Simulation summary

- ordered GeTe0.5Se0.5, two-dimensional crystal: HSE03 (remark: doubtful: it includes the strain energy of another functional's geometry) alloy formation energy referenced to the corresponding GeTe and GeSe sheets 7.987 meV atom⁻¹